{"compound": "Ba2Mg4Sn3Sb (barium magnesium tin antimonide)", "space_group": "P-4m2", "system": "neutral native Ba interstitial, simulation box of 30 atoms", "method": "BEEF-vdW", "density of states within about 0.4 eV of the Fermi level [states/eV per atom]": 0.227}